DFT results

We ran transition-state theory on rev-vdW-DF2//r2SCAN+rVV10 on the reaction Br* + H* → HBr(g) (recombinative desorption) at neighbouring atoms of two dimers in one row (Si-Br and Si-H) on otherwise H-covered Si(001)-2×1 (2.36 nm² cell) (remark: r2SCAN+rVV10 missed its lab check on barriers; the products lie above the transition state) and found that its decadic logarithm of the kinetic constant for passing over the barrier, k in s⁻¹, at 400 °C is -5.7, its decadic logarithm of the kinetic constant for passing over the barrier, k in s⁻¹, at 600 °C is -1.2, its decadic logarithm of the kinetic constant for passing over the barrier, k in s⁻¹, at 800 °C is 1.7 and its decadic logarithm of the kinetic constant for passing over the barrier, k in s⁻¹, at 1000 °C is 3.6.
We ran transition-state theory on RPBE//r2SCAN+rVV10 on the reaction SnH2* → Sn* + H2(g) (elimination from an adsorbed fragment; the group's H leaves with one of its own H atoms) bridging the two atoms of one dimer (Ge and Ge) on otherwise clean Si(001)-2×1, with its top layer of Ge (2.36 nm² cell) (remark: not checked against measurements; the surface rearranged as it relaxed) and found that its base-10 logarithm of the rate constant (s⁻¹) at 400 °C, with the start of the path as the reference state is 7.4, its base-10 logarithm of the rate constant (s⁻¹) at 600 °C, with the start of the path as the reference state is 8.7, its base-10 logarithm of the rate constant (s⁻¹) at 800 °C, with the start of the path as the reference state is 9.5 and its base-10 logarithm of the rate constant (s⁻¹) at 1000 °C, with the start of the path as the reference state is 10.0.
We ran transition-state theory on ωB97M-V//r2SCAN+rVV10 with a CCSD(T) cluster correction on the reaction OH* + EtSH → SEt* + H2O (surface group's replacement) on α-cristobalite SiO2(101) with single silanols (one OH per surface Si) at 4.9 per nm² (1.63 nm² cell) (remark: not checked against measurements) and found that its log10(k/s⁻¹) from the adsorbed state at 300 °C is -3.6 and its log10(k/s⁻¹) from the adsorbed state at 400 °C is -1.2.